Simulation summary

r²SCAN gives TaRh2 intermetallic (space group Cmmm) a longest Ta–X distance (X = first-shell neighbor) of 3.020 Å. r²SCAN predicts that beta-TaNO (-2% biaxial strain in the (001) plane) has a longest Ta–X distance (X = first-shell neighbor) of 2.181 Å and an out-of-plane strain ε⊥ for the (001) orientation of 1.552 %. PBEsol gives Ta2O5 (tantalum oxide) (space group Cmmm) (+1% biaxial strain in the (001) plane) a longest Ta–X distance (X = first-shell neighbor) of 2.217 Å and an out-of-plane strain ε⊥ for the (001) orientation of -0.107 %. r²SCAN predicts that M'-TaLuO4 (space group P2/c) (-1.2% biaxial strain in the (100) plane) has a longest Ta–X distance (X = first-shell neighbor) of 2.204 Å and an out-of-plane strain ε⊥ for the (100) orientation of 0.723 %. r²SCAN gives TaW3 intermetallic (space group Immm) a longest Ta–X distance (X = first-shell neighbor) of 2.795 Å.